Simulation summary

Calculations on a free pair of neutral cobalt and lead atoms (lowest electronic state found, spin-unrestricted) with scalar-relativistic r2SCAN (remark: spin-contaminated, so the true ground state's may differ) yield a net unpaired electron count at an internuclear distance of 1.8 Å of 1, a net unpaired electron count at an internuclear distance of 2 Å of 1 and a net unpaired electron count at an internuclear distance of 2.2 Å of 1.
Calculations on a free pair of neutral bromine and niobium atoms (lowest electronic state found, spin-unrestricted) with scalar-relativistic LDA (remark: unlike r2SCAN's) yield a net unpaired electron count at an internuclear distance of 0.3 Å of 2, a net unpaired electron count at an internuclear distance of 1.3 Å of 2, a net unpaired electron count at an internuclear distance of 1.4 Å of 2, a net unpaired electron count at an internuclear distance of 1.5 Å of 2, a net unpaired electron count at an internuclear distance of 1.6 Å of 2 and a net unpaired electron count at an internuclear distance of 1.8 Å of 2.
With scalar-relativistic ωB97M-V, we obtain for a free pair of neutral magnesium and germanium atoms (lowest electronic state found, spin-unrestricted) (remark: unlike r2SCAN's) a net unpaired electron count at an internuclear distance of 0.9 Å of 0.00.
With scalar-relativistic CCSD(T), we obtain for a free pair of neutral rubidium and technetium atoms (lowest electronic state found, spin-unrestricted) (remark: unlike r2SCAN's) a net unpaired electron count at an internuclear distance of 1.6 Å of 2 and a net unpaired electron count at an internuclear distance of 1.8 Å of 2.
Calculations on a free pair of neutral helium and osmium atoms (lowest electronic state found, spin-unrestricted) with scalar-relativistic ωB97M-V (remark: unlike r2SCAN's) yield a net unpaired electron count at an internuclear distance of 0.8 Å of 2, a net unpaired electron count at an internuclear distance of 0.9 Å of 2, a net unpaired electron count at an internuclear distance of 1 Å of 2, a net unpaired electron count at an internuclear distance of 1.1 Å of 2 and a net unpaired electron count at an internuclear distance of 1.2 Å of 2.
Calculations on a free pair of neutral chromium and thallium atoms (lowest electronic state found, spin-unrestricted) with scalar-relativistic r2SCAN yield a net unpaired electron count at an internuclear distance of 0.3 Å of 1, a net unpaired electron count at an internuclear distance of 0.35 Å of 1, a net unpaired electron count at an internuclear distance of 0.4 Å of 1, a net unpaired electron count at an internuclear distance of 0.45 Å of 1, a net unpaired electron count at an internuclear distance of 0.5 Å of 1 and a net unpaired electron count at an internuclear distance of 0.6 Å of 1.
With scalar-relativistic CCSD(T), we obtain for a free pair of neutral scandium and silver atoms (lowest electronic state found, spin-unrestricted) (remark: unlike r2SCAN's) a net unpaired electron count at an internuclear distance of 2.2 Å of 0.00.
Calculations on a free pair of neutral beryllium and osmium atoms (lowest electronic state found, spin-unrestricted) with scalar-relativistic r2SCAN (remark: spin-contaminated, so the true ground state's may differ) yield a net unpaired electron count at an internuclear distance of 1.4 Å of 2, a net unpaired electron count at an internuclear distance of 1.5 Å of 2, a net unpaired electron count at an internuclear distance of 1.6 Å of 2 and a net unpaired electron count at an internuclear distance of 1.8 Å of 2.